First-principles data

Nowotny–Juza LiZnP by GGA-PBE → static dielectric constant 16.1 [observed: static permittivity 9.6 (zincblende)]
LiBGeO4 in I-4, +2.4% biaxial strain in (001), no Poisson relaxation by SevenNet-0 (machine-learned potential) → lowest optical phonon at the zone centre (negative if imaginary) 210.4 cm⁻¹